According to B3LYP-D4/C-PCM with no outer waters, aqueous [Cd(OH)(H2O)5]⁺ (octahedral, singlet) has a d(O–H) of the most positively charged hydrogen of 0.971 Å, a ZPE of 341.8 kJ/mol and a CN of Cd of 6.
According to DFT-r2SCAN, an H atom (of a hydroxyl; nearest O at 0.974 and 2.32 Å; its O has Zn at 2.08 Å (which has 4 O), Ga at 2.13 Å (5 O), In at 2.18 Å (5 O)) at interstitial H (charge +1; as a hydroxyl; nearest metals Zn at 2.5 Å, Ga at 2.5 Å, In at 2.6 Å, In at 3.4 Å and In at 3.4 Å) in InGaZnO4 in the amorphous phase (remark: such values missed their lab check, which had only other elements; a learned potential made the glass) has a C_Q (e²qQ/h) of ²H of 0.275 MHz and an electric-field-gradient (EFG) asymmetry η of 0.05.
According to DFT-r2SCAN, an O atom (bonded to 1 Ga and 2 Zn; 3.01 Å from the defect) at interstitial H (charge +1; as a hydroxyl; nearest metals Zn at 2.6 Å, Zn at 2.7 Å, Zn at 2.8 Å, Zn at 3.0 Å and Zn at 3.0 Å) in gallium zinc oxide (amorphous, 1 Ga per 5 Zn) (remark: such values missed their lab check; a learned potential made the glass; includes a lasting rearrangement of the glass) has a ¹⁷O quadrupole coupling C_Q (eQV_zz/h) of 5.03 MHz and an electric-field-gradient (EFG) asymmetry η of 0.56.
At the r2SCAN+rVV10 level, an As atom (bonded to 3 H, and to Ir of the surface) of intact adsorbed AsH3 on clean Ir(111) (adsorbed at a surface density of 0.98 × 10¹⁴ per cm²) (remark: at best metastable, as a reacted form is lower) shows a length of the As–H bond of 1.50 Å, an adsorbate–surface As–Ir bond length of 2.37 Å and a height along the surface normal, measured from the adsorbate-free slab's topmost heavy atom of 2.5 Å.
According to DFT-HSE06, the N_O defect in a-In-Ga-Zn-O with a cation ratio of In:Ga:Zn = 3:1:1 (O site originally coordinated by Zn (2.07 Å) and three In (2.12, 2.16 and 2.22 Å)) (remark: a learned potential made the glass; not checked against measurements, and a related check on crystals missed; a single hole may be bound too weakly; one site in one model) has an effective correlation energy U of -0.64 eV.
At the r2SCAN+rVV10 level, SiMe3(NEt2) adsorbed on Ru(0001), with a full layer of H in fcc hollows (undissociated, 0.99 molecules/nm²) (remark: at best metastable, as a reacted form is lower in r2SCAN+rVV10) shows a surface distortion energy of 0.01 eV, a ΔE_def of the adsorbate of 0.04 eV, an adsorbate-surface interaction energy E_int at the adsorbed geometry of -0.77 eV and a nonlocal dispersion contribution to the adsorption energy of -0.61 eV.
At the r2SCAN+rVV10 level, a free-standing (101) film of 5 cation layers cut from tetragonal (P42/nmc) Hf0.5Zr0.5O2 (indexed on a 3.6 × 3.6 × 5.2 Å cell, Hf and Zr in alternate planes, with 4 × (O replaced by NH) on each face per 45 Å² cell) (remark: not checked against measurements) shows a mean bond length of N bound to 4 cations (inside the film) of 2.19 Å and a mean Bader charge of N bound to 4 cations (inside the film) of -1.67 e.
At the rev-vdW-DF2 level, a 6-atom Sn cluster on the bare α-Al2O3(0001) surface (lowest-energy geometry found, no chemical reaction with the support) (remark: the same calculation in r2SCAN+rVV10 missed its lab check) shows an energy gain per atom on clustering of isolated adatoms (positive if clustering is favorable) of 1.05 eV, an adatom detachment energy (one atom, final state an isolated adatom) of 1.43 eV, a ΔE of fission into supported clusters of size 4 and 2 of 1.51 eV and a ΔE of fission into supported clusters of size 3 and 3 of 1.08 eV.
According to transition-state theory on optB88-vdW//r2SCAN+rVV10, the reaction Ru(EtCp)(NC4H4) → Ru(NC4H4)* + EtCp* (Ru(EtCp)(NC4H4) = (ethylcyclopentadienyl)(pyrrolyl)ruthenium) on bare Cu(111) (0.88 nm² cell, gas at 10 Pa) (remark: r2SCAN+rVV10 missed its lab check on sticking probabilities; a lower, reacted state exists; crowded by its periodic images; the product can fall back, so it assumes a further step that takes 1 s; the saddle may be that of another motion; with estimated vibrations) has a lg(r_net / s⁻¹) per site, competing pathways excluded, T = 150 °C of -16.1, a lg(r_net / s⁻¹) per site, competing pathways excluded, T = 250 °C of -11.8, a lg(r_net / s⁻¹) per site, competing pathways excluded, T = 350 °C of -11.8 and a lg(r_net / s⁻¹) per site, competing pathways excluded, T = 450 °C of -11.9.
According to rev-vdW-DF2, an ordered monolayer of the thiol C4H10S (R-SH → RS* + H*, R = butyl, H* on a surface anion) on bare monoclinic HfO2(001) (2.53 molecules per nm², 2 per cell) (remark: not checked against measurements) has a per-molecule reaction energy ΔE_r (from the uncoated surface and gaseous reactant, ΔE_r < 0 favorable) of -1.83 eV and an energy change per unit area on reaction of the gas with the uncoated surface (negative if energy is released) of -4.6 eV/nm².
According to r2SCAN on r2SCAN+rVV10 geometries, a surface Si atom (bonded to 3 N, and to F of the adsorbate; 0.2 Å below the adsorbate-free surface's top heavy atom; one of 3 alike) beside reacted WF6 (split into F4W (on N and Si) and 2 × F (on Si)) on clean β-Si3N4(0001) surface (adsorbed at a surface density of 0.67 × 10¹⁴ per cm²) (remark: the surface is metastable, as it has a lower form; other products may be lower) has an atoms-in-molecules (AIM) charge on Si in the ground state of 3.12 e, a final-state partial charge on Si from Bader analysis, including the charge of the core hole of 3.16 e and a difference between the highest and lowest initial-state Si 2p3/2 shifts of like atoms of 0.29 eV.
According to r2SCAN+rVV10, distorted cubic TaN(100), bare, with adsorbed NH2 (undissociated, 0.65 molecules/nm²) (remark: the thin slab distorts; the surface is metastable, as it has a lower form) has a shortest N_ads–Ta_surf bond distance of 2.25 Å and a largest change in N-H bond length on adsorption of -0.012 Å.
According to LAK on r2SCAN geometries, an O atom (bonded to 4 In at 2.11 to 2.36 Å) in a-InGaZnO (In:Ga:Zn = 10:1:1) (quenched structure 4, no defects) (remark: such values missed their lab check; a learned potential made the glass) has a ¹⁷O quadrupole coupling C_Q (eQV_zz/h) of 2.51 MHz.
According to DFT-PBEsol, a supported Ir_3 cluster on bare RuO2(110) (unreacted on the surface) (remark: the same calculation in r2SCAN+rVV10 missed its lab check; the slab's magnetism may be an artefact) has an energy of the heaped or upright form less the flat-lying form of 0.36 eV.
According to DFT-r2SCAN, Ir_Ta in a-Ir45Ta55 (site-averaged) (remark: a learned potential made the glass) has a Bader partial charge of iridium of -1.20 e, an atoms-in-molecules (AIM) volume of Ir of 18.6 Å3, a μ(Ir) of 0.0 μB and a nearest-neighbor distance of Ir of 2.62 Å.
According to scalar-relativistic MP2, a pair of neutral He and V atoms in vacuum (pair energy minus the sum of the isolated-atom energies, lowest state found) (remark: not checked against measurements; less sure, as one determinant describes the pair poorly) has an interatomic potential at 0.07 Å of 5907.6 eV.